{"compound": "a-InGaZnO4 (cooling rate 270 K/ps)", "system": "O atom (neighbours Ga at 1.83 Å (which has 4 O), Zn at 2.07 Å (4 O), Zn at 2.07 Å (3 O), In at 2.14 Å (6 O); 3.06 Å from the defect) at an O vacancy (charge +2; the missing O was bonded to 1 In, 1 Ga and 1 Zn; nearest metals Zn at 2.1 Å, In at 2.5 Å, Ga at 3.0 Å, Ga at 3.1 Å and Ga at 3.5 Å)", "method": "LAK on r²SCAN geometries", "remark": "such values missed their lab check; a learned potential made the glass; the sign means little, as η is near 1", "electric quadrupole coupling constant C_Q of the O-17 nucleus [MHz]": 2.40, "EFG tensor asymmetry": 0.89}